Simulation summary

According to HSE06, Ba3SrAsSbBr2 [Pm, No. 6] (remark: doubtful) has a conduction-band effective mass of 0.44 m_e.